First-principles data

gaseous Hf(NMe2)3(OH), name: tris(dimethylamido)(hydroxo)hafnium | G0W0@ωB97X-D3(BJ)//ωB97X-D3(BJ) (remark: not checked against measurements) | binding energy of occupied level 13, counted from the highest, with levels of like energy grouped: 26.8 eV | binding energy of occupied level 14, counted from the highest, with levels of like energy grouped: 29.4 eV
gaseous SnCl2(NEt2), name: dichloro(diethylamido)tin | G0W0@ωB97X-D3(BJ)//ωB97X-D3(BJ) (remark: not checked against measurements) | binding energy of occupied level 13, counted from the highest, with levels of like energy grouped: 14.3 eV | binding energy of occupied level 14, counted from the highest, with levels of like energy grouped: 14.5 eV | binding energy of occupied level 15, counted from the highest, with levels of like energy grouped: 14.8 eV | binding energy of occupied level 16, counted from the highest, with levels of like energy grouped: 15.1 eV | binding energy of occupied level 17, counted from the highest, with levels of like energy grouped: 15.2 eV | binding energy of occupied level 18, counted from the highest, with levels of like energy grouped: 16.7 eV
gaseous GaMe(OSiMe3), name: methyl(trimethylsiloxo)gallium | G0W0@ωB97X-D3(BJ)//ωB97X-D3(BJ) (remark: not checked against measurements) | binding energy of occupied level 13, counted from the highest, with levels of like energy grouped: 21.9 eV | binding energy of occupied level 14, counted from the highest, with levels of like energy grouped: 22.2 eV | binding energy of occupied level 15, counted from the highest, with levels of like energy grouped: 22.7 eV | binding energy of occupied level 16, counted from the highest, with levels of like energy grouped: 26.0 eV | binding energy of occupied level 17, counted from the highest, with levels of like energy grouped: 26.2 eV | binding energy of occupied level 18, counted from the highest, with levels of like energy grouped: 29.1 eV
gaseous GaH(OEt), name: ethoxohydridogallium | G0W0@ωB97X-D3(BJ)//ωB97X-D3(BJ) (remark: not checked against measurements) | binding energy of occupied level 13, counted from the highest, with levels of like energy grouped: 23.9 eV | binding energy of occupied level 14, counted from the highest, with levels of like energy grouped: 26.4 eV | binding energy of occupied level 15, counted from the highest, with levels of like energy grouped: 30.3 eV
gaseous SiF(NMe2)2, name: bis(dimethylamido)fluorosilicon | G0W0@ωB97X-D3(BJ)//ωB97X-D3(BJ) (remark: not checked against measurements) | binding energy of occupied level 13, counted from the highest, with levels of like energy grouped: 15.7 eV | binding energy of occupied level 14, counted from the highest, with levels of like energy grouped: 15.8 eV | binding energy of occupied level 15, counted from the highest, with levels of like energy grouped: 16.5 eV | binding energy of occupied level 16, counted from the highest, with levels of like energy grouped: 16.5 eV | binding energy of occupied level 17, counted from the highest, with levels of like energy grouped: 17.7 eV | binding energy of occupied level 18, counted from the highest, with levels of like energy grouped: 17.9 eV
gaseous GeMe(OMe)2, name: dimethoxo(methyl)germanium | G0W0@ωB97X-D3(BJ)//ωB97X-D3(BJ) (remark: not checked against measurements) | binding energy of occupied level 13, counted from the highest, with levels of like energy grouped: 15.5 eV | binding energy of occupied level 14, counted from the highest, with levels of like energy grouped: 15.8 eV | binding energy of occupied level 15, counted from the highest, with levels of like energy grouped: 17.5 eV | binding energy of occupied level 16, counted from the highest, with levels of like energy grouped: 22.0 eV | binding energy of occupied level 17, counted from the highest, with levels of like energy grouped: 22.9 eV | binding energy of occupied level 18, counted from the highest, with levels of like energy grouped: 30.3 eV
gaseous Pd(OAc), name: (acetato)palladium | G0W0@ωB97X-D3(BJ)//ωB97X-D3(BJ) (remark: not checked against measurements) | binding energy of occupied level 13, counted from the highest, with levels of like energy grouped: 13.6 eV | binding energy of occupied level 14, counted from the highest, with levels of like energy grouped: 14.2 eV | binding energy of occupied level 15, counted from the highest, with levels of like energy grouped: 15.6 eV | binding energy of occupied level 16, counted from the highest, with levels of like energy grouped: 15.8 eV | binding energy of occupied level 17, counted from the highest, with levels of like energy grouped: 16.0 eV | binding energy of occupied level 18, counted from the highest, with levels of like energy grouped: 17.8 eV
gaseous Sb(vinyl)2, name: divinylantimony | G0W0@ωB97X-D3(BJ)//ωB97X-D3(BJ) (remark: not checked against measurements) | binding energy of occupied level 13, counted from the highest, with levels of like energy grouped: 16.9 eV | binding energy of occupied level 14, counted from the highest, with levels of like energy grouped: 18.7 eV | binding energy of occupied level 15, counted from the highest, with levels of like energy grouped: 19.6 eV | binding energy of occupied level 16, counted from the highest, with levels of like energy grouped: 24.2 eV
gaseous i-C3F7, name: heptafluoroisopropyl radical | G0W0@ωB97X-D3(BJ)//ωB97X-D3(BJ) (remark: not checked against measurements) | binding energy of occupied level 13, counted from the highest, with levels of like energy grouped: 23.2 eV | binding energy of occupied level 14, counted from the highest, with levels of like energy grouped: 24.9 eV | binding energy of occupied level 15, counted from the highest, with levels of like energy grouped: 26.7 eV | binding energy of occupied level 16, counted from the highest, with levels of like energy grouped: 27.3 eV | binding energy of occupied level 17, counted from the highest, with levels of like energy grouped: 39.0 eV | binding energy of occupied level 18, counted from the highest, with levels of like energy grouped: 40.3 eV
gaseous Zr(NHMe)(OMe)3, name: trimethoxo(methylamido)zirconium | G0W0@ωB97X-D3(BJ)//ωB97X-D3(BJ) (remark: not checked against measurements) | binding energy of occupied level 13, counted from the highest, with levels of like energy grouped: 15.3 eV | binding energy of occupied level 14, counted from the highest, with levels of like energy grouped: 15.7 eV | binding energy of occupied level 15, counted from the highest, with levels of like energy grouped: 21.0 eV | binding energy of occupied level 16, counted from the highest, with levels of like energy grouped: 21.6 eV | binding energy of occupied level 17, counted from the highest, with levels of like energy grouped: 26.1 eV | binding energy of occupied level 18, counted from the highest, with levels of like energy grouped: 29.7 eV
gaseous Cu(dmap), name: (1-dimethylamino-2-propoxo)copper | G0W0@ωB97X-D3(BJ)//ωB97X-D3(BJ) (remark: not checked against measurements) | binding energy of occupied level 13, counted from the highest, with levels of like energy grouped: 14.6 eV | binding energy of occupied level 14, counted from the highest, with levels of like energy grouped: 15.1 eV | binding energy of occupied level 15, counted from the highest, with levels of like energy grouped: 16.1 eV | binding energy of occupied level 16, counted from the highest, with levels of like energy grouped: 16.7 eV | binding energy of occupied level 17, counted from the highest, with levels of like energy grouped: 16.9 eV | binding energy of occupied level 18, counted from the highest, with levels of like energy grouped: 18.3 eV
gaseous Si(OMe)3(OPh), name: trimethoxy(phenoxy)silane | G0W0@ωB97X-D3(BJ)//ωB97X-D3(BJ) | binding energy of occupied level 13, counted from the highest, with levels of like energy grouped: 15.1 eV | binding energy of occupied level 14, counted from the highest, with levels of like energy grouped: 15.3 eV | binding energy of occupied level 15, counted from the highest, with levels of like energy grouped: 15.7 eV | binding energy of occupied level 16, counted from the highest, with levels of like energy grouped: 15.7 eV | binding energy of occupied level 17, counted from the highest, with levels of like energy grouped: 16.6 eV | binding energy of occupied level 18, counted from the highest, with levels of like energy grouped: 16.7 eV
gaseous TiF4(py), name: tetrafluoro(pyridine)titanium | G0W0@ωB97X-D3(BJ)//ωB97X-D3(BJ) (remark: not checked against measurements) | binding energy of occupied level 13, counted from the highest, with levels of like energy grouped: 16.0 eV | binding energy of occupied level 14, counted from the highest, with levels of like energy grouped: 17.1 eV | binding energy of occupied level 15, counted from the highest, with levels of like energy grouped: 17.2 eV | binding energy of occupied level 16, counted from the highest, with levels of like energy grouped: 18.8 eV | binding energy of occupied level 17, counted from the highest, with levels of like energy grouped: 21.5 eV | binding energy of occupied level 18, counted from the highest, with levels of like energy grouped: 25.2 eV
gaseous GaMe(O2CH), name: (formato)(methyl)gallium | G0W0@ωB97X-D3(BJ)//ωB97X-D3(BJ) (remark: not checked against measurements) | binding energy of occupied level 13, counted from the highest, with levels of like energy grouped: 22.3 eV | binding energy of occupied level 14, counted from the highest, with levels of like energy grouped: 26.3 eV | binding energy of occupied level 15, counted from the highest, with levels of like energy grouped: 30.8 eV | binding energy of occupied level 16, counted from the highest, with levels of like energy grouped: 33.9 eV
gaseous Sb(OEt), name: ethoxoantimony | G0W0@ωB97X-D3(BJ)//ωB97X-D3(BJ) (remark: not checked against measurements) | binding energy of occupied level 13, counted from the highest, with levels of like energy grouped: 17.0 eV | binding energy of occupied level 14, counted from the highest, with levels of like energy grouped: 17.6 eV | binding energy of occupied level 15, counted from the highest, with levels of like energy grouped: 20.5 eV | binding energy of occupied level 16, counted from the highest, with levels of like energy grouped: 24.1 eV | binding energy of occupied level 17, counted from the highest, with levels of like energy grouped: 30.3 eV
gaseous Nb(NtBu)(NEt2)2, name: (tert-butylimido)bis(diethylamido)niobium | G0W0@ωB97X-D3(BJ)//ωB97X-D3(BJ) (remark: not checked against measurements) | binding energy of occupied level 13, counted from the highest, with levels of like energy grouped: 13.1 eV | binding energy of occupied level 14, counted from the highest, with levels of like energy grouped: 13.5 eV | binding energy of occupied level 15, counted from the highest, with levels of like energy grouped: 13.7 eV | binding energy of occupied level 16, counted from the highest, with levels of like energy grouped: 13.9 eV | binding energy of occupied level 17, counted from the highest, with levels of like energy grouped: 14.5 eV | binding energy of occupied level 18, counted from the highest, with levels of like energy grouped: 14.8 eV